Simulation summary

Q: What does PET-MAD-S 1.6 (machine-learned potential) give for rhombohedral HfNbCSi (R3m)?
A: The energy of formation is -0.7 eV/atom.

Q: What does PET-MAD-S 1.6 (machine-learned potential) give for rhombohedral Ti2VTa2C5 (R-3m) (under biaxial strain of -1.5% in the (0001) plane)?
A: The energy relative to the unstrained cell is 6.385 meV/atom and the mean in-plane stress, positive in tension is -6.790 GPa.

Q: What does HSE06@PBE give for monoclinic W4Se7Te (Cm) (remark: doubtful: the k-points may have missed a band edge, or a crossing of bands)?
A: The theoretical band gap is 1.2 eV.

Q: What does optB88-vdW give for monoclinic SnGe4Si (C2)?
A: The volume is 23 Å³/atom.

Q: What does MEAM (force field) give for MoPt2-type VNi2 (ε_[100] = +2%, uniaxial)?
A: The lowest optical phonon at the zone centre (negative if imaginary) is 215.7 cm⁻¹.

Task: estimate the LDA+U result for tetragonal BaSrZr2O6 (P4/mmm).
Answer: theoretical smallest direct gap 3.430 eV

Task: estimate the LDA result for tetragonal TaSbSe5 (I4mm).
Answer: energy of formation 0.2 eV/atom

Task: estimate the optB88-vdW result for trigonal W4Cr2CN (P-3m1) (remark: doubtful).
Answer: theoretical band gap 0.0 eV

Task: estimate the LDA result for tetragonal KMnO2 (I-4) (at the lattice parameters of KCoO2) (remark: doubtful).
Answer: density of states within about 0.2 eV of the Fermi level 0.493 states/eV per atom

Q: What does PBE0 give for In2TeS (Fmmm) (-1.6% uniaxial strain along [001])?
A: The theoretical smallest direct gap is 0.813 eV.

Task: estimate the PBEsol result for Sc2LuAlO6 (P-6m2).
Answer: lattice constant a 3.422 Å, lattice constant c 11.73 Å, density 5.412 g/cm³, mean distance to the nearest neighbour 2.007 Å, shortest distance from Al to its first shell of neighbours 1.804 Å and longest distance from Al to its first shell of neighbours 1.976 Å

Q: What does PBE give for Li2TiMoO6 (R3) (+3% biaxial strain in the (11-20) plane, other dimensions held)?
A: The hole mass (harmonic mean over directions) is 2.357 m_e, the energy relative to the unstrained cell is 11.72 meV/atom and the mean in-plane stress, positive in tension is 5.650 GPa.

Task: estimate the revPBE result for CoAgSi2 (Pmc21) (-1% biaxial strain in the (100) plane).
Answer: theoretical band gap 0.0 eV

Task: estimate the PBE result for MnFe2Pd3 (P4/mmm) (+3% shear strain between [001] and [100]).
Answer: density of states within about 0.2 eV of the Fermi level 0.724 states/eV per atom, spin polarisation near the Fermi level -61.55 %, largest spin moment on one atom 3.798 μB, energy relative to the unstrained cell 3.526 meV/atom and shear stress 2.651 GPa

Q: What does PBEsol0 give for tetragonal InAlN2 (P4/mmm)?
A: The theoretical band gap is 3.1 eV.
As measured, Al0.5In0.5N (alloy, wurtzite, P63mc) has an optical gap of 2.56 eV (film, sputtered on sapphire, degenerate n-type 10^20-10^21 cm-3, Burstein-Moss shifted).

Q: What does CHGNet 0.3.0 (machine-learned potential) give for cubic Cr6Cu2CN (Fm-3m) (under biaxial strain of +1.2% in the (111) plane)?
A: The energy relative to the unstrained cell is 2.268 meV/atom and the mean in-plane stress, positive in tension is 2.412 GPa.

Q: What does MACE-MPA-0 (machine-learned potential) give for trigonal Sn7Ge3C2 (P3m1) (remark: without LO-TO splitting)?
A: The top optical phonon is 896 cm-1.

Q: What does PBE+U give for monoclinic TlFeHf2F11 (C2/m)?
A: The volume is 16 Å³/atom.

Q: What does HSE06 give for rhombohedral In3ScO6 (R3) (at the lattice parameters of In3GaO6)?
A: The theoretical smallest direct gap is 4.113 eV.

Q: What does PBEsol give for Si4C3Ge (Cm) (+3.6% shear strain between [100] and [010])?
A: The density of states within about 0.2 eV of the Fermi level is 0.145 states/eV per atom.

Q: What does PBE+U give for orthorhombic GdAlPb (Cmcm)?
A: The largest spin moment on one atom is 6.980 μB.

Q: What does PBE+U give for orthorhombic SrGdMn2O6 (Cmmm)?
A: The lattice constant a is 7.684 Å, the lattice constant b is 7.912 Å and the lattice constant c is 7.667 Å.

Q: What does PBE give for orthorhombic BaPbZr2O6 (Pmm2) (P = 2.5 GPa) (remark: doubtful)?
A: The hole mass (harmonic mean over directions) is 1.681 m_e.

Task: estimate the r2SCAN result for cubic In3AlP4 (P-43m) ((001)-plane biaxial strain: +2.4%, cell clamped out of plane) (remark: without LO-TO splitting).
Answer: top optical phonon 365 cm-1

Task: estimate the PBEsol result for orthorhombic W2O3Se3 (Cmm2) (P = 4 GPa).
Answer: volume 21 Å³/atom

Task: estimate the PBEsol result for monoclinic GeSi2N4 (Pm) (P = 1.5 GPa).
Answer: mean electron mass 0.42 m_e

Q: What does r2SCAN give for rhombohedral H2TaNbO6 (R-3)?
A: The hole mass (harmonic mean over directions) is 0.772 m_e.

Task: estimate the PBE result for orthorhombic TiNbO4 (Cmmm).
Answer: energy of formation -2.8 eV/atom

Task: estimate the r²SCAN+rVV10 result for orthorhombic HfZr2TiSi4 (Pmm2) (P = 12 GPa).
Answer: volume 16 Å³/atom

Q: What does r2SCAN give for HfTiMo2C4 (C2/m) (-1% uniaxial strain along [010])?
A: The longest distance from C to its first shell of neighbours is 2.346 Å and the mean transverse strain is 0.237 %.

Q: What does SevenNet-0 (machine-learned potential) give for Ag5CuSn2 (Pm) (+1.5% uniaxial strain along [100])?
A: The energy relative to the unstrained cell is 0.397 meV/atom and the uniaxial stress, positive in tension is 0.441 GPa.

Task: estimate the bond-order (force field) result for tetragonal ZnCdTe2 (P-4m2).
Answer: volume 31 Å³/atom